Computed values

According to HSE, a Ge-for-C substitution (site 1 of 2) in shortite Na2Ca2C3O9 (1 in 6) (remark: doubtful) has a substitution energy of 1.83 eV.
At the r²SCAN level, Sc6RuTeSe in P-6 shows a density of states within about 0.4 eV of the Fermi level of 0.904 states/eV per atom and an energy of mixing from Sc6RuSe2 and Sc6RuTe2 in the P-62m structure of 6.418 meV/atom.
According to TM, the InGaAsSb (110) surface in P4mm (8.1 Å film) (remark: doubtful: it includes the strain energy of another functional's geometry) has a surface energy of 0.38 J/m².
At the r²SCAN level, HfIrRh2 in P4/mmm shows a lattice constant a of 3.922 Å and a lattice constant c of 3.931 Å.
According to GGA-PBEsol, a neutral vacant N site (site 1 of 2) in β-Si3N4 (28-atom cell, N-rich) has a formation energy of 5.83 eV.
According to GGA-PBEsol, LaZnAl in Imm2 has a volume of 22.2 Å³ per atom.
According to r²SCAN, C substituting for N (4-fold site) in Ta4N5 in I4/m (1 in 20) has a substitution energy of 1.52 eV.
According to PET-MAD-S 1.6 (machine-learned potential), a neutral Zr-on-Pd antisite defect (site 2 of 5) in ZrPd14In in P4/mmm (32-atom cell, from the pure elements) has a formation energy of -3.44 eV.